Calculated properties

formula; symmetry; functional; result
Ta₆AlGe; Pm-3; HSE06 hybrid DFT; average DOS within approximately ±0.2 eV of the Fermi level 1.069 states/eV per atom
LuInF₄; C2/c; HSE06 hybrid DFT; theoretical lowest direct band-gap energy E_dir 3.868 eV
Bi₃O₄I; P4/mmm; r2SCAN meta-GGA; formation energy from the elements -1.25 eV/atom
Hf₂CuNi₃Al₂; P-4m2; PET-OMat-S (machine-learned potential); formation energy from the elements -0.57 eV/atom